Simulation summary

transition-state theory on rev-vdW-DF2//r2SCAN+rVV10 gives the reaction Ru(chd)(CO)3 → Ru(chd)(CO)2* + CO* (Ru(chd)(CO)3 = tricarbonyl(1,3-cyclohexadiene)ruthenium) at a full inhibitor layer of ethanol (bound by EtOH → C2H5O* + ½ H2; 5.7 per nm²) on clean (0001) surface of ruthenium (1.57 nm² cell, gas at 10 Pa) (remark: not checked against measurements; a spectator ligand has slipped on or left its metal; from a constrained structure, not a true saddle; the inhibitors move aside, over an unknown barrier; the top may be a constrained point on the way into the layer; with estimated vibrations) a log10 of the net rate per site in s⁻¹, ignoring competing reactions (150 °C) of -9.9, a log10 of the net rate per site in s⁻¹, ignoring competing reactions (250 °C) of -8.4 and a log10 of the net rate per site in s⁻¹, ignoring competing reactions (350 °C) of -7.4.
rev-vdW-DF2 predicts that BN adsorbed on Mo(110) (remark: this method missed its lab check) has a formation energy (against BH3(g), NH3(g) and H2(g)) of -2.40 eV.